{"compound": "L12 TiCo3", "space_group": "Pm-3m, cubic", "method": "PBEsol+DMFT", "largest persistent d-electron local moment in the paramagnet [μB]": 0.324, "largest instantaneous d-shell moment m_inst [μB]": 1.615}
{"compound": "HfVSi", "space_group": "Fmmm", "method": "PBEsol+DMFT", "largest persistent d-electron local moment in the paramagnet [μB]": 0.198, "largest instantaneous d-shell moment m_inst [μB]": 1.844, "ratio of the quasiparticle effective mass to the band mass": 1.188}
{"compound": "orthorhombic LuFeO3", "method": "PBEsol+DMFT", "largest persistent d-electron local moment in the paramagnet [μB]": 4.657, "largest instantaneous d-shell moment m_inst [μB]": 4.688}
{"compound": "W3VS5Se3", "space_group": "P3m1, trigonal", "method": "PBEsol+DMFT", "largest persistent d-electron local moment in the paramagnet [μB]": 0.518, "largest instantaneous d-shell moment m_inst [μB]": 1.843}
{"compound": "Ir2Co", "system": "(110) film, about 9 Å thick ({100} on the underlying cubic axes)", "method": "PBEsol+DMFT", "largest persistent d-electron local moment in the paramagnet [μB]": 0.767, "largest instantaneous d-shell moment m_inst [μB]": 1.651, "ratio of the quasiparticle effective mass to the band mass": 1.536}
{"compound": "Co", "system": "(0001) film, about 10 Å thick", "method": "PBEsol+DMFT", "largest persistent d-electron local moment in the paramagnet [μB]": 0.933, "largest instantaneous d-shell moment m_inst [μB]": 1.672, "ratio of the quasiparticle effective mass to the band mass": 2.279}
{"compound": "Mn3Fe4Co2Ni", "space_group": "Pmmm, orthorhombic", "system": "(110) surface plane, 4.0 Å film", "method": "PBEsol+DMFT", "largest persistent d-electron local moment in the paramagnet [μB]": 3.718, "largest instantaneous d-shell moment m_inst [μB]": 3.833}
{"compound": "PbMn2Br6", "space_group": "C2/m, monoclinic", "method": "PBEsol+DMFT", "largest persistent d-electron local moment in the paramagnet [μB]": 4.874, "largest instantaneous d-shell moment m_inst [μB]": 4.887}
{"compound": "Co3Ga", "space_group": "Pm-3m, cubic", "method": "PBEsol+DMFT", "largest persistent d-electron local moment in the paramagnet [μB]": 0.697, "largest instantaneous d-shell moment m_inst [μB]": 1.549, "ratio of the quasiparticle effective mass to the band mass": 2.292}
{"compound": "W3VS7Te", "space_group": "P3m1, trigonal", "system": "neutral tellurium-on-sulfur antisite defect (site 2 of 7), 36-atom cell", "method": "PBEsol+DMFT", "largest persistent d-electron local moment in the paramagnet [μB]": 0.730, "largest instantaneous d-shell moment m_inst [μB]": 1.958}
{"compound": "AgMnTiS4", "space_group": "Imma, orthorhombic", "system": "neutral sulfur-on-silver antisite defect, 28-atom cell", "method": "PBEsol+DMFT", "largest persistent d-electron local moment in the paramagnet [μB]": 3.266, "largest instantaneous d-shell moment m_inst [μB]": 3.487}
{"compound": "TiNi5Cu2", "space_group": "I4/mmm, tetragonal", "method": "PBEsol+DMFT", "largest persistent d-electron local moment in the paramagnet [μB]": 0.099, "largest instantaneous d-shell moment m_inst [μB]": 1.611}
{"compound": "ScCoP", "space_group": "P31m, trigonal", "system": "neutral cobalt-site vacancy, 27-atom cell", "method": "PBEsol+DMFT", "largest persistent d-electron local moment in the paramagnet [μB]": 0.544, "largest instantaneous d-shell moment m_inst [μB]": 1.468}
{"compound": "CaNbIr2Al", "space_group": "I-4m2, tetragonal", "system": "(100) surface plane, 6.2 Å film", "method": "PBEsol+DMFT", "largest persistent d-electron local moment in the paramagnet [μB]": 0.399, "largest instantaneous d-shell moment m_inst [μB]": 1.796, "ratio of the quasiparticle effective mass to the band mass": 1.193}
{"compound": "Y2NiGe3", "space_group": "P6/mmm, hexagonal", "method": "PBEsol+DMFT", "largest persistent d-electron local moment in the paramagnet [μB]": 0.048, "largest instantaneous d-shell moment m_inst [μB]": 0.970, "ratio of the quasiparticle effective mass to the band mass": 1.064}
{"compound": "Ta6MnAl6", "space_group": "R-3m, rhombohedral", "system": "tungsten-on-tantalum substitution (14-fold site), 1 in 24", "method": "PBEsol+DMFT", "remark": "not the ground state", "largest persistent d-electron local moment in the paramagnet [μB]": 2.451, "largest instantaneous d-shell moment m_inst [μB]": 2.858}